With r²SCAN, we obtain for BeAlBO₄ (Pnma) a shear modulus of 181 GPa and a Young's modulus (Y) of 435 GPa.
With r2SCAN+rVV10, we obtain for Be₂SiSe₄ (I-4) a shear modulus of 44 GPa and a Young's modulus (Y) of 106 GPa.
With r2SCAN+U, we obtain for FeO(OH) (R3m) a shear modulus of 41 GPa and a Young's modulus (Y) of 109 GPa.
With r2SCAN+rVV10, we obtain for HgSn2SbAs (Imma) a shear modulus of 17 GPa and a Young's modulus (Y) of 47 GPa.
With r²SCAN, we obtain for YCrRu intermetallic (Imma) a shear modulus of 29 GPa and a Young's modulus (Y) of 81 GPa.
With r2SCAN+rVV10, we obtain for ZnCO₃·5H₂O (P2₁/c) a shear modulus of 12 GPa and a Young's modulus (Y) of 33 GPa.
Calculations on Ti₁₁CrGa₆ intermetallic (P-31m) with r²SCAN yield a shear modulus of 73 GPa and a Young's modulus (Y) of 180 GPa.
With r²SCAN, we obtain for Mn₂NiGa intermetallic (I4/mmm) a shear modulus of 55 GPa and a Young's modulus (Y) of 142 GPa.